Pd3BH (R3c) by anisotropic Eliashberg theory in r2SCAN => anisotropic Eliashberg T_c (r2SCAN) 0.5 K
HoS (Fm-3m) by anisotropic Eliashberg theory in r2SCAN => anisotropic Eliashberg T_c (r2SCAN) 4.0 K
Zr3HfMgY2Li2N8 (P3m1) by anisotropic Eliashberg theory in r2SCAN => anisotropic Eliashberg T_c (r2SCAN) 0.5 K
NbTiC2 (R-3m) by anisotropic Eliashberg theory in r2SCAN => anisotropic Eliashberg T_c (r2SCAN) 5.4 K
AlB2 (P6/mmm) by anisotropic Eliashberg theory in r2SCAN => anisotropic Eliashberg T_c (r2SCAN) 4.2 K
La4As3 (I4/mmm) by anisotropic Eliashberg theory in r2SCAN => anisotropic Eliashberg T_c (r2SCAN) 3.5 K [experiment: La4As3 (anti-Th3P4 type, I-43d): superconducting temperature = 0.65 K]
ThNd9 (P4/m) by anisotropic Eliashberg theory in r2SCAN => anisotropic Eliashberg T_c (r2SCAN) 5.8 K
InSbTe (P-3m1) by anisotropic Eliashberg theory in r2SCAN => anisotropic Eliashberg T_c (r2SCAN) 4.3 K